{"formula": "ScAgGa", "sg": "P-62m, No. 189", "xc": "r2SCAN meta-GGA", "cell volume per atom [A^3/atom]": 18.4}
{"formula": "W2VSe6", "sg": "C2/m, No. 12", "xc": "r²SCAN+rVV10", "density of states N(E) averaged over approximately EF ± 0.2 eV [states/eV per atom]": 0.439, "spin polarization P close to the Fermi level [%]": 52.46, "largest on-site spin moment [μB]": 1.174}
{"formula": "CuS", "sg": "P6_3/mmc, No. 194", "xc": "TM", "density of states N(E) averaged over approximately EF ± 0.2 eV [states/eV per atom]": 0.724, "mean carrier speed at the Fermi energy [10⁵ m/s]": 4.518}
{"formula": "Mn3Pt4Ni", "sg": "Cmmm, No. 65", "case": "+1.2% uniaxial strain along [100]", "xc": "PBEsol+DMFT", "largest local d moment surviving at long times in the paramagnet [μB]": 3.781, "largest unscreened (instantaneous) d-shell local moment [μB]": 3.912}
{"formula": "NiGaSi2O6", "sg": "R3, No. 146", "case": "R3 order with 23% unlike pairs", "xc": "r2SCAN meta-GGA", "magnetic moment [μB per atom]": 0.20}
{"formula": "Zn2HfZrN4", "sg": "P2/m", "xc": "PET-MAD-S 1.6 (machine-learned potential)", "bulk elastic modulus [GPa]": 197}
{"formula": "RbKS5", "sg": "Cm, No. 8", "case": "on the lattice of RbKSe5", "xc": "r²SCANh", "calculated bandgap [eV]": 2.10}
{"formula": "Mg2Mo4NiRh5", "sg": "I4/mmm", "case": "+2% biaxial strain in the (001) plane", "xc": "LDA (VWN)", "density of states N(E) averaged over approximately EF ± 0.4 eV [states/eV per atom]": 0.741}
{"formula": "ordered Cs0.5Rb0.5HgSb0.5P0.5", "sg": "P-3m1, No. 164", "xc": "GGA-PBEsol", "cell volume per atom [A^3/atom]": 34.3}
{"formula": "ordered MgSb0.5P1.5", "sg": "Cmc2_1, No. 36", "xc": "GGA-PBEsol", "cell volume per atom [A^3/atom]": 24.8}
{"formula": "CrMoN2", "sg": "P4/mmm, No. 123", "case": "at 9 GPa", "xc": "GGA-PBEsol", "cell volume per atom [A^3/atom]": 9.0}
{"formula": "B2PN", "sg": "Amm2, No. 38", "xc": "r2SCAN meta-GGA", "CBM effective mass [m_e]": 0.41}